high-temperature clinopyroxene CrLiO6Si2, neutral Si-on-Cr antisite, 40 atoms per supercell by r2SCAN+rVV10 → calculated widest gap near the Fermi level 1.242 eV, calculated gap between filled and empty levels 0.084 eV
ScCu3In2O6 (C2/m), (010) surface, 9.8 Å film by PBE → ionization potential 4.35 eV